{"formula": "VOF3", "sg": "P-42_1m, #113", "xc": "r2SCAN", "incompressibility [GPa]": 12}
{"formula": "AlMoNb2", "sg": "P4_2/mmc, #131", "xc": "r2SCAN", "incompressibility [GPa]": 188}
{"formula": "GaBeBO4", "sg": "R-3, #148", "case": "(11-20)-oriented surface", "xc": "r2SCAN", "specific surface energy [J m-2]": 0.98}
{"formula": "AlN", "sg": "F-43m", "measured": "AlN (P63mc): thermal conductivity 180 W/(m K) (ceramic, sintered)", "xc": "Slack's formula on r²SCAN's elastic constants", "κL (Slack, 300 K) [W/mK]": 120.2}
{"formula": "Sn2Ba3SbO9", "sg": "P-3m1, #164", "case": "(0001)-oriented surface", "xc": "r2SCAN", "specific surface energy [J m-2]": 0.70}
{"formula": "RbTlCu2O2", "sg": "P-4m2", "case": "temperature: 300", "xc": "r²SCAN+U", "phonon thermal conductivity in the c direction at 300 K from the BTE with r2SCAN+U force constants [W/mK]": 0.77}
{"formula": "GaP", "sg": "P6_3mc, #186", "measured": "GaP (phase not stated): smallest direct gap 2.77 eV (4 K), band gap 2.26 eV (indirect, p-type)", "xc": "HSE06", "theoretical direct band gap [eV]": 2.40, "theoretical energy gap including spin-orbit interaction [eV]": 2.22}
{"formula": "Pd4Rh4Ge", "sg": "I4/mmm, #139", "xc": "r2SCAN", "cell volume per atom [Å³ per atom]": 14.3}